Calculated properties

## In2GaAl3Sb6 (No. 156)
SOGGA results
formation energy from the elements: 0.0 eV per atom

## LaYIn2Sc4Te4 (I4mm)
DFT-PBEsol results
formation energy from the elements: -0.7 eV per atom

## YCoH6 (No. 166)
PBEsol+DMFT results
maximum long-time d-shell magnetic moment in the paramagnetic phase: 0.015 Bohr magnetons
largest instantaneous d-electron local moment: 1.229 Bohr magnetons

## Cd2Ge (No. 225)
DFT-HSE06 results
bulk modulus B0: 52 GPa